Calculated properties

interstitial nitrogen impurity in an asymmetric Σ75 coincidence boundary of fcc copper, (3 -4 0)/(2 -11 10), 52.2°, rank 2 among 90 sites, lowest MLIP energy first, solute density 1.04 nm⁻² by DFT-PBEsol (remark: not checked against measurements; may depend on the cell's size) → energy of segregation from the most favorable bulk Cu site (negative for exothermic segregation) -0.75 eV